In experiments on PbO2 (β, P42/mnm), the optical gap is 1.7 eV. We ran HISS on PbO2 in C2/m and found that its calculated band gap is 1.34 eV.
We ran HSE06 on Ta4CoIr3Ge4 in R3m and found that its calculated band gap is 0.00 eV.
When Sn at the Sb position ($\mathrm{Sn_{Sb}}$) in LiMnSb in P4/nmm (1 in 8) is calculated with PBEsol, the substitution energy is 1.04 eV.
When F at the O position ($\mathrm{F_{O}}$) (next to 1 Nb and 2 Ru) in RuNbO$_4$ in P-42$_1$m (1 in 16) is calculated with r2SCAN+D3(BJ)-ATM, the substitution energy is -0.16 eV.
When Sn at the Bi position ($\mathrm{Sn_{Bi}}$) in LiBaBi in P6$_3$/mmc (1 in 8) is calculated with r2SCAN, the substitution energy is 1.61 eV.
When a (110)-oriented surface of Sc$_2$MoMn in P4mm (8.5 Å film) is calculated with r2SCAN, the calculated band gap is 0.00 eV.
We ran HSE06 on a neutral In vacancy (site 2 of 4) in In4Ga3BP8 in P2 (32-atom cell) (remark: doubtful: the moment doesn't fit the electron count, so bands are partly filled on this k-mesh) and found that its calculated energy separation between the highest filled and lowest empty states is 0.000 eV, its total magnetization of the cell is 2 Bohr magnetons and its maximum atom-resolved spin moment is 0.354 Bohr magnetons.
We ran HSE06 on a (100)-oriented surface of Ru$_2$CoNiAl$_4$ in I4/mmm (4.2 Å film) and found that its calculated band gap is 0.00 eV.
When Ti$_2$PSb in P6$_3$/mmc is calculated with r2SCAN+rVV10, the density of states within about 0.4 eV of the Fermi energy is 0.433 states/eV per atom.
When a neutral W antisite on the Ta site ($\mathrm{W_{Ta}}$) (site 2 of 2) in Ta$_2$WMoN$_4$ in P3m1 (32-atom cell, from the pure elements) is calculated with PBEsol, the E$_{form}$ is 1.44 eV.
When YScPd$_2$Ga$_2$ in P-3m1 is calculated with PBEsol, the volume per atom is 18.1 A^3/atom.
We ran r2SCAN on a (001)-oriented surface of BaIr$_2$ in P4$_3$32 (10.0 Å film) and found that its nearest-neighbor distance averaged over all atoms is 2.643 angstrom, its z$_{max}$ − z$_{min}$ of the slab's atomic positions is 8.717 angstrom and its shortest interatomic distance is 2.348 angstrom.